Au4Se4IBr3 (P1)
functional: MS2
calculated smallest direct gap: 0.844 eV

ordered Cd0.25Zn0.75Se (P-4m2), (110) plane strained biaxially by +0.75%
functional: hybrid DFT (HSE06)
strain normal to the (110) plane: -0.922 %

CdHgZn2S4 (R3m), -1.5% uniaxial strain along [11-20]
functional: Stillinger-Weber (force field)
lowest optical phonon at the zone centre (negative if imaginary): 47.71 cm⁻¹

SrHg3Ga (I4mm), -0.75% uniaxial strain along [100]
functional: DFT (r2SCAN)
lowest optical phonon at the zone centre (negative if imaginary): 23.72 cm⁻¹

SnAlMn (Pnma), (001) plane strained biaxially by +0.8%
functional: PET-OMat-S (machine-learned potential)
energy relative to the unstrained cell: 0.568 meV/atom
mean in-plane stress, positive in tension: 0.756 GPa

Pb2SbI (R-3m)
functional: hybrid DFT (HSE06)
calculated smallest direct gap: 0.246 eV

hexagonal close-packed Zn, initial structure: hcp
functional: DFT (PBEsol)
resistivity times mean free path, ρλ (in the basal plane): 10.32 10⁻¹⁶ Ω m²
resistivity times mean free path, ρλ (along c): 7.549 10⁻¹⁶ Ω m²

Cu2Zr2Si2AsP (P4mm)
functional: hybrid DFT (HSE06)
elastic constant C33: 207.4 GPa
elastic constant C44: 95.39 GPa
Poisson's ratio (Hill average): 0.223
longitudinal speed of sound in a polycrystal: 6.504 km/s
transverse speed of sound in a polycrystal: 3.885 km/s
elastic Debye temperature: 511.9 K